Calculated properties

Q: What does HSE06 give for FeNaCs₂H₆ [P3̄m1]?
A: The largest local magnetic moment (spin contribution) is 1.089 μB.

Q: What does HSE06 give for a (010) film of Ba3IrO6 (about 12 Å thick (on the ordered crystal's own axes)) (remark: not the ground state)?
A: The magnetic moment is 0.30 μB per atom.

Task: estimate the SevenNet-l3i5 (machine-learned potential) result for Al₂Ru₃Ti [P4/mmm].
Answer: E_f -0.74 eV atom⁻¹

Q: What does MACE-MPA-0+D3(BJ) (machine-learned potential) give for Hf₂SrBa₃Se₈ [Pm]?
A: The E_f is -1.73 eV atom⁻¹.

Q: What does PBEsol give for a neutral N vacancy in Nb3N2 [R-3c] (40-atom cell)?
A: The N(E) within ~0.4 eV of E_F is 0.448 states/eV per atom.

Q: What does BEEF-vdW give for Rh₆MnTa [P4/mmm]?
A: The calculated bandgap is 0.00 eV.

Task: estimate the HSE06 result for Ta₂BaAs₂O₁₁ [R3̄m].
Answer: E_f -2.33 eV atom⁻¹

Task: estimate the PBEsol result for Ag₈Hf [I4/mmm].
Answer: volume 17.1 Å³ per atom

Q: What does PBEsol give for neutral Sr_{Ba} (next to 1 Ba, 12 Mg and 3 Sr) in ordered Ba₀.₇₅Sr₀.₂₅Mg₂ [P3m1] (36-atom cell, μ_i = μ_i(pure element))?
A: The defect formation energy is -0.01 eV.

Q: What does HISS give for Al_{In} (site 2 of 3) in In₄Zn₃AgBa₂ [C222] (1/12 substitution)?
A: The N(E) within ~0.4 eV of E_F is 0.447 states/eV per atom.

Q: What does MS1 give for Sc₂Y₂CSb₂ [I4/mmm]?
A: The calculated bandgap is 0.00 eV.

Task: estimate the PET-OMAD-S (machine-learned potential) result for ZnHg₄Se₄Te [Imm2].
Answer: isotropic shear modulus μ (Hill approximation) 14.88 GPa, modulus of elasticity (Hill average) 40.58 GPa, Voigt-Reuss-Hill Poisson ratio ν_VRH 0.364, aggregate compressional wave velocity V_P 3.020 km/s, transverse sound velocity v_t of the polycrystalline aggregate 1.398 km/s and Debye temperature from elastic wave velocities 153.3 K

Q: What does LDA+U give for neutral Vac_{Pb} in PbCuF₆ [P1̄] (simulation box of 32 atoms) (remark: doubtful: the run may have ended in a false, metastable or unconverged electronic or spin state)?
A: The total magnetic moment per cell is 0.143 μB and the largest local magnetic moment (spin contribution) is 0.035 μB.

Q: What does PBEsol give for Hf substituting for Zr in ZrCuGa [F-43m] (1 in 8)?
A: The N(E) within ~0.4 eV of E_F is 0.223 states/eV per atom.

Task: estimate the HSE06 result for W₅Si₃ [C2/c].
Answer: N(E) within ~0.4 eV of E_F 0.468 states/eV per atom

Q: What does r2SCAN give for Pd₆FeCr [P4/mmm]?
A: The mass per unit volume is 10.61 g/cm^3, the ⟨d_NN⟩ is 2.727 Å, the a-axis length is 5.483 Å, the c-axis lattice parameter is 3.884 Å and the avg. distance from Pd to its 12 NNs is 2.743 Å.

Task: estimate the r²SCAN+D4 result for a neutral Cu vacancy (site 1 of 3) in AgCu5 [P4/mmm] (54-atom cell).
Answer: N(E) within ~0.4 eV of E_F 0.283 states/eV per atom

Task: estimate the SOGGA result for neutral Hg_{Cd} (site 1 of 2) in ordered Cd₀.₈Hg₀.₂Te [I4̄m2] (simulation box of 30 atoms).
Answer: calculated HOMO-LUMO gap 0.180 eV

Q: What does HSE06 give for a (001) film of CoSe2 (about 10 Å thick, with Te for the outermost Se)?
A: The calculated bandgap is 0.00 eV.

Task: estimate the BEEF-vdW result for SnTa₂Se₄ [Cm].
Answer: N(E) within ~0.4 eV of E_F 0.385 states/eV per atom

Task: estimate the HSE06 result for Cl_{O} in AlZn₂AgO₄ [I4̄2m] (1/20 substitution) (remark: doubtful: it includes the strain energy of another functional's geometry).
Answer: substitutional energy 2.60 eV

Task: estimate the PBEsol result for Al₂GeO₅ [Cmcm].
Answer: volume 10.0 Å³ per atom

Task: estimate the PBEsol result for NbTiZrSb [I4/mmm].
Answer: calculated bandgap 0.00 eV

Task: estimate the HSE06 result for NiCdPd₁₀ [C2/m].
Answer: magnetic moment 0.32 μB per atom

Task: estimate the r2SCAN result for Zn_{Pt} in Cr3Si-type PtTi₃ (1/8 substitution).
Answer: a-axis length 5.026 Å, average bond length at the dopant site (12 nearest neighbors) 2.837 Å and ΔV_atom/V_atom 0.221 %

Task: estimate the r2SCAN result for BiPd₁₄Zr [P4/mmm].
Answer: N(E) within ~0.4 eV of E_F 0.937 states/eV per atom

Q: What does r²SCAN+rVV10 give for neutral Vac_{Pd} in NiPd₂ [I4/mmm] (simulation box of 27 atoms)?
A: The total magnetic moment per cell is 14.56 μB.

Q: What does OFR2 give for IrCoGe4 [P4/mmm]?
A: The N(E) within ~0.2 eV of E_F is 0.403 states/eV per atom.

Q: What does HISS+SOC give for a (010)-oriented Zn₄CdS₃Te₂ surface [Imm2] (slab thickness = 4.1 Å) (remark: doubtful: it includes the strain energy of another functional's geometry)?
A: The specific surface energy is 0.28 J/m^2.

Task: estimate the PBEsol result for a neutral I interstitial in Pb2AuI7 [P-1] (30-atom cell, from the pure elements).
Answer: defect formation energy 0.53 eV

Task: estimate the r2SCAN result for neutral Vac_{Al} in Al₂ZnY₃ [P4/mmm] (simulation box of 24 atoms).
Answer: N(E) within ~0.4 eV of E_F 0.617 states/eV per atom

Q: What does HSEsol give for AlV₅ [Cmmm]?
A: The bulk modulus B_0 is 196 GPa.